First-principles data

Task: estimate the LAK on r²SCAN geometries result for GaAlAs2 (P-4m2) with Be on 6.25% of the Al sites (6.8×10²⁰ cm⁻³) (ordered alloy, periodic array of neutral dopants, at the undoped r2SCAN lattice, no spin-orbit coupling) (remark: the same calculation in HSE06 missed its lab check).
Answer: rise of the absorption edge 0.186 eV, optical effective mass of the holes 0.500 m_e and unscreened plasma energy 1.37 eV